Simulation summary

## Ba$_3$CaZn$_4$Sn$_4$ [C2/m]
r2SCAN meta-GGA results
calculated band gap: 0.00 eV